First-principles data

crystal, system, theory, remark, result
a-InGaZnO4 cooled at a rate of 3 × 10¹² K/s, "In atom (bonded to 6 O; 3.99 Å from the defect) at interstitial H (charge -1; as H on metal; nearest metals Zn at 1.5 Å, Ga at 2.5 Å, Ga at 2.7 Å, In at 2.9 Å and Ga at 3.0 Å)", r²SCAN, "such values missed their lab check, which had only other elements; a learned potential made the glass; usually not the lowest form at this charge; includes a lasting rearrangement of the glass", quadrupole coupling C_Q of ¹¹⁵In 161 MHz; field-gradient asymmetry η 0.53
a-InGaZnO (In:Ga:Zn = 1:1:2), "In atom (bonded to 5 O; 3.41 Å from the defect) at interstitial H (charge +1; as a hydroxyl; nearest metals Zn at 2.5 Å, Zn at 2.6 Å, Zn at 2.6 Å, Zn at 2.9 Å and Zn at 3.0 Å)", HSE06 on r2SCAN geometries, "such values missed their lab check, which had only other elements; a learned potential made the glass; includes a lasting rearrangement of the glass", quadrupole coupling C_Q of ¹¹⁵In -277 MHz
amorphous In-Zn-O with In:Zn = 2:1, "In atom (bonded to 5 O at 2.04 to 2.33 Å), defect-free, melt-quenched sample 1", r²SCAN, "such values missed their lab check, which had only other elements; a learned potential made the glass", quadrupole coupling C_Q of ¹¹⁵In -166 MHz; field-gradient asymmetry η 0.32
a-InGaZnO (In:Ga:Zn = 2:1:3), "In atom (bonded to 5 O; to 6 O without the defect; 3.77 Å from the defect) at an O vacancy holding one H (charge -1; as H on metal; the missing O was bonded to 1 In and 2 Zn; nearest metals Zn at 1.9 Å, Zn at 2.2 Å, In at 2.4 Å, In at 2.8 Å and Zn at 3.1 Å)", HSE06 on r2SCAN geometries, "such values missed their lab check, which had only other elements; a learned potential made the glass; it may ionize in a larger cell; metals trap two of the electrons, and in HSE06 such forms are almost never as stable as charge +1", quadrupole coupling C_Q of ¹¹⁵In -224 MHz
a-InGaZnO (In:Ga:Zn = 4:1:1), "In atom (bonded to 6 O; 2.78 Å from the defect) at an O vacancy holding two H (charge +2; as one H on metal and a hydroxyl; the missing O was bonded to 4 In; nearest metals In at 2.1 Å, In at 2.2 Å, In at 2.3 Å, In at 2.7 Å and In at 3.6 Å)", LAK on r2SCAN geometries, "such values missed their lab check, which had only other elements; a learned potential made the glass; includes a lasting rearrangement of the glass", quadrupole coupling C_Q of ¹¹⁵In 114 MHz
amorphous In-Ga-Zn oxide (In:Ga:Zn = 2:2:1), "In atom (bonded to 6 O at 2.07 to 2.38 Å), defect-free, quenched sample 4", r2SCAN with semicore states, "such values missed their lab check, which had only other elements; a learned potential made the glass", quadrupole coupling C_Q of ¹¹⁵In 308 MHz
a-InGaZnO (In:Ga:Zn = 1:3:2), "In atom (bonded to 5 O at 2.08 to 2.24 Å), defect-free, melt-quenched sample 2", LAK on r2SCAN geometries, "such values missed their lab check, which had only other elements; a learned potential made the glass", quadrupole coupling C_Q of ¹¹⁵In 328 MHz
amorphous In-Zn-O with In:Zn = 1:1, "In atom (with a share of the trapped electrons; neighbours O at 2.25, 2.26, 2.31, 2.33 and 2.50 Å; nearest metal Zn at 3.04 Å; 2.6 Å from the defect) at interstitial H (charge -1; as a hydroxyl; nearest metals In at 2.6 Å, Zn at 2.6 Å, In at 2.6 Å, Zn at 2.7 Å and In at 2.9 Å)", HSE06 on r2SCAN geometries, "such values missed their lab check, which had only other elements; a learned potential made the glass; it may ionize in a larger cell; metals trap two of the electrons, and in HSE06 such forms are almost never as stable as charge +1", quadrupole coupling C_Q of ¹¹⁵In -177 MHz; field-gradient asymmetry η 0.79
amorphous In-Ga-Zn oxide (In:Ga:Zn = 3:1:2), "In atom (bonded to 5 O; 3.83 Å from the defect) at an O vacancy (charge 0; the missing O was bonded to 3 In and 1 Zn; nearest metals Zn at 1.5 Å, In at 2.0 Å, In at 2.4 Å, In at 2.7 Å and In at 3.4 Å)", r²SCAN, "such values missed their lab check, which had only other elements; a learned potential made the glass; includes a lasting rearrangement of the glass", quadrupole coupling C_Q of ¹¹⁵In -173 MHz; field-gradient asymmetry η 0.22
amorphous In-Ga-O with In:Ga = 1:1, "In atom (bonded to 5 O; 3.75 Å from the defect) at an O vacancy holding one H (charge +1; as H on metal; the missing O was bonded to 2 In and 1 Ga; nearest metals Ga at 1.7 Å, In at 2.1 Å, In at 2.8 Å, Ga at 3.1 Å and Ga at 3.2 Å)", HSE06 on r2SCAN geometries, "such values missed their lab check, which had only other elements; a learned potential made the glass", quadrupole coupling C_Q of ¹¹⁵In -173 MHz
amorphous In2O3, "In atom (bonded to 5 O; 2.74 Å from the defect) at an O vacancy holding one H (charge +1; as H on metal; the missing O was bonded to 3 In; nearest metals In at 1.6 Å, In at 2.2 Å, In at 2.4 Å, In at 3.1 Å and In at 3.8 Å)", HSE06 on r2SCAN geometries, "such values missed their lab check, which had only other elements; a learned potential made the glass; includes a lasting rearrangement of the glass", quadrupole coupling C_Q of ¹¹⁵In -147 MHz
a-InGaZnO (In:Ga:Zn = 5:1:6), "In atom (bonded to 6 O; 3.09 Å from the defect) at interstitial H (charge +1; as a hydroxyl; nearest metals Zn at 2.5 Å, In at 2.5 Å, Ga at 2.6 Å, Zn at 2.7 Å and Zn at 3.0 Å)", LAK on r2SCAN geometries, "such values missed their lab check, which had only other elements; a learned potential made the glass; includes a lasting rearrangement of the glass", quadrupole coupling C_Q of ¹¹⁵In 212 MHz